First-principles data

Within PBEsol, GeSiO4 [Cmmm] (+3% uniaxial strain along [010]) is found to have a frequency of the lowest Γ-point optical mode (negative values denote imaginary frequencies) of 181.8 cm^-1 and an ε_∞ (isotropic average) of 3.945.